First-principles data

r2SCAN+rVV10 predicts that C$_{16}$H$_{28}$N$_2$NiO$_8$ [P$\bar{1}$, no. 2] has an electric field gradient (EFG) V$_{zz}$ at nitrogen nuclei of -7.72 ×10²¹ V/m², an asymmetry parameter of the electric field gradient at N of 0.03, an absolute value of the nuclear quadrupole coupling constant of nitrogen of 3.82 MHz, a highest nuclear quadrupole resonance frequency of nitrogen of 2.89 MHz, an electric field gradient (EFG) V$_{zz}$ at nickel nuclei of 15.1 ×10²¹ V/m² and an asymmetry parameter of the electric field gradient at Ni of 0.02.

r2SCAN+rVV10 predicts that NiCoTe4 [C2/m] has an optical reflectivity R at 450 nm of 53 %, an optical reflectivity R at 550 nm of 56 %, an optical reflectivity R at 633 nm of 58 % and an optical reflectivity R at 650 nm of 59 %.